Calculated properties

crystal; space group; system; functional; remark; result
Au2In; P63/mmc; lattice fixed to that of Cu2In; r2SCAN meta-GGA; -; "mean nearest-neighbour distance 2.583 Å; Au-site bond distance averaged over the first neighbor shell 2.799 Å"
Mn3SeO6; R3; lattice fixed to that of Mn3TeO6; DFT (PBEsol); -; "mean nearest-neighbour distance 1.894 Å; mean distance between the selenium site and the 6 closest atoms 2.092 Å"
Pt4S3Se5; P3m1; +3% shear strain between [0001] and [1-100]; rev-vdW-DF2; -; "mean nearest-neighbour distance 2.479 Å; shortest Se–neighbor distance in the first coordination shell 2.506 Å; longest Se bond length in the first coordination shell 2.529 Å"
antiperovskite Ca3BiN; Pm-3m; lattice fixed to that of Ca3AuN; DFT (PBEsol); -; "mean nearest-neighbour distance 2.583 Å; mean distance between the bismuth site and the 12 closest atoms 3.374 Å"
Pt3GeSi; Cmcm; (001) biaxial strain, ε∥ = -3%, ε⊥ = 0; r2SCAN meta-GGA; -; "mean nearest-neighbour distance 2.478 Å; shortest Ge–neighbor distance in the first coordination shell 2.489 Å; longest Ge bond length in the first coordination shell 2.547 Å"
PbZnSeTe; R3m; lattice fixed to that of CdZnSeTe; DFT (PBE); -; "mean nearest-neighbour distance 2.534 Å; mean distance between the lead site and the 4 closest atoms 2.845 Å"
Al3As2Sb; P3m1; uniaxial [0001] strain of +1.5%, laterally clamped; DFT (PBEsol); -; "mean nearest-neighbour distance 2.510 Å; shortest As–neighbor distance in the first coordination shell 2.483 Å; longest As bond length in the first coordination shell 2.514 Å"
ordered Zn0.8Hg0.2Te; Imm2; lattice fixed to that of Cd4HgTe5; DFT (PBE); -; "mean nearest-neighbour distance 2.837 Å; mean distance between the zinc site and the 4 closest atoms 2.839 Å"
ordered Sb2S1.5Se1.5; Pm; (001) biaxial strain, ε∥ = +2.4%, ε⊥ = 0; PBE+D3(BJ); -; "mean nearest-neighbour distance 2.604 Å; shortest Sb–neighbor distance in the first coordination shell 2.486 Å; longest Sb bond length in the first coordination shell 3.397 Å"
MoSe2; -; isolated sheet, lattice fixed to that of MoS2; DFT (PBE); -; "mean nearest-neighbour distance 2.518 Å; distance between the outermost atomic planes 3.443 Å; mean distance between the selenium site and the 3 closest atoms 2.518 Å"
InS; -; isolated sheet, -0.8% in-plane uniaxial strain perpendicular to the shortest lattice vector; DFT (PBE); -; "mean nearest-neighbour distance 2.541 Å; distance between the outermost atomic planes 5.192 Å; shortest S–neighbor distance in the first coordination shell 2.541 Å; longest S bond length in the first coordination shell 2.545 Å; transverse in-plane strain ε_trans 0.235 %"
ordered AlTe0.25Se0.5S0.25; P3m1; applied [1-100]–[0001] shear of +0.75%; PBE+D3(BJ); -; "mean nearest-neighbour distance 2.472 Å; shortest Se–neighbor distance in the first coordination shell 2.463 Å; longest Se bond length in the first coordination shell 2.465 Å"
beta-Si3N4; -; (0001) biaxial strain, ε∥ = +1.5%, ε⊥ = 0; DFT (PBE); -; "mean nearest-neighbour distance 1.761 Å; shortest Si–neighbor distance in the first coordination shell 1.760 Å; longest Si bond length in the first coordination shell 1.768 Å"
CdO; -; isolated sheet, biaxial strain ε∥ = +2.4%; DFT (PBE); -; "mean nearest-neighbour distance 2.293 Å; distance between the outermost atomic planes 0.000 Å; shortest Cd–neighbor distance in the first coordination shell 2.293 Å; longest Cd bond length in the first coordination shell 2.293 Å"
HgGaAlO4; R3m; applied [11-20]–[0001] shear of +1.5%; DFT (PBEsol); doubtful: the cells may differ in a second way, such as a distortion that only some of them made, so their differences needn't come from the stated change; "mean nearest-neighbour distance 1.953 Å; shortest Al–neighbor distance in the first coordination shell 1.969 Å; longest Al bond length in the first coordination shell 2.079 Å"
Au2O2Se; I4/mmm; on the lattice of Bi2O2Se; DFT (PBEsol); -; "mean nearest-neighbour distance 2.414 Å; mean distance between the gold site and the 4 closest atoms 2.157 Å"
Nb6SiAs; Pm-3; lattice fixed to that of V6SiAs; DFT (PBE); -; "mean nearest-neighbour distance 2.414 Å; mean distance between the niobium site and the 14 closest atoms 2.741 Å"
ordered SnS0.2SeTe0.8; P3m1; lattice fixed to that of Pt5SSe5Te4; PBE+D3(BJ); -; "mean nearest-neighbour distance 2.696 Å; mean distance between the tin site and the 6 closest atoms 2.718 Å"
Cs4SnO4; P-1; lattice fixed to that of Rb4SnO4; DFT (PBE); -; "mean nearest-neighbour distance 2.371 Å; Cs-site bond distance averaged over the first neighbor shell 2.991 Å"
Hf3TiO8; P4/mmm; on the lattice of Hf3ZrO8; DFT (PBE); -; "mean nearest-neighbour distance 2.200 Å; mean distance between the titanium site and the 8 closest atoms 2.178 Å"
delta-WN; -; lattice fixed to that of WC; DFT (PBE); -; "mean nearest-neighbour distance 2.208 Å; mean distance between the nitrogen site and the 6 closest atoms 2.208 Å"
In2AlP2Sb; Imm2; lattice fixed to that of In2AlAs2Sb; DFT (PBEsol); -; "mean nearest-neighbour distance 2.591 Å; mean distance between the phosphorus site and the 4 closest atoms 2.593 Å"
K2SnO3; Pnma; (100) biaxial strain, ε∥ = +4.5%, ε⊥ = 0; DFT (PBEsol); -; "mean nearest-neighbour distance 2.271 Å; shortest K–neighbor distance in the first coordination shell 2.773 Å; longest K bond length in the first coordination shell 3.165 Å"
Cr2Si; P-3m1; -2.4% biaxial strain in the (11-20) plane, other dimensions held; DFT (PBE); doubtful; "mean nearest-neighbour distance 2.402 Å; shortest Cr–neighbor distance in the first coordination shell 2.393 Å; longest Cr bond length in the first coordination shell 2.906 Å"
HgZnS2; P3m1; -3% biaxial strain in the (0001) plane, other dimensions held; DFT-LDA; -; "mean nearest-neighbour distance 2.324 Å; shortest Hg–neighbor distance in the first coordination shell 2.408 Å; longest Hg bond length in the first coordination shell 2.476 Å"
ordered MgGe0.5Si0.5N2; Pc; uniaxial [100] strain of +1.6%, laterally clamped; DFT (PBEsol); -; "mean nearest-neighbour distance 1.867 Å; shortest N–neighbor distance in the first coordination shell 1.756 Å; longest N bond length in the first coordination shell 2.127 Å"
Pt3NiSi4; P21/m; +2.4% shear strain between [100] and [010]; DFT (PBEsol); -; "mean nearest-neighbour distance 2.362 Å; shortest Ni–neighbor distance in the first coordination shell 2.285 Å; longest Ni bond length in the first coordination shell 2.490 Å"
HfSiO4; P-4m2; lattice fixed to that of HfTiO4; DFT (PBE); -; "mean nearest-neighbour distance 1.948 Å; mean distance between the silicon site and the 4 closest atoms 1.911 Å"
InGaAlN3; P3m1; (0001) biaxial strain, ε∥ = +1.5%, ε⊥ = 0; DFT (PBEsol); -; "mean nearest-neighbour distance 1.961 Å; shortest Ga–neighbor distance in the first coordination shell 1.937 Å; longest Ga bond length in the first coordination shell 2.012 Å"
Hg2AsBr; R-3m; lattice fixed to that of Hg2PBr; DFT (PBE); -; "mean nearest-neighbour distance 2.852 Å; mean distance between the arsenic site and the 6 closest atoms 2.770 Å"
ordered Ta0.25Nb0.75Co2; R3m; (0001) biaxial strain, ε∥ = +3%, ε⊥ = 0; DFT (PBEsol); -; "mean nearest-neighbour distance 2.494 Å; shortest Nb–neighbor distance in the first coordination shell 2.722 Å; longest Nb bond length in the first coordination shell 2.988 Å"
BaCaHf2O6; P4/mmm; on the lattice of BaCaTi2O6; r2SCAN meta-GGA; -; "mean nearest-neighbour distance 2.113 Å; mean distance between the hafnium site and the 6 closest atoms 1.965 Å"